Computed values

Calculations on an As-on-Ca substitution in fluorite CaF2 with r²SCAN (remark: this charge state isn't settled) yield a distance from the As atom to its nearest neighbour, F (charge +3) of 1.73 Å, a displacement of the As atom from the lattice site (charge +3) of 0.49 Å, a distance from the As atom to its nearest neighbour, F (charge 0) of 2.12 Å, a displacement of the As atom from the lattice site (charge 0) of 0.01 Å, a distance from the As atom to its nearest neighbour, F (charge -1) of 2.11 Å and a displacement of the As atom from the lattice site (charge -1) of 1.10 Å.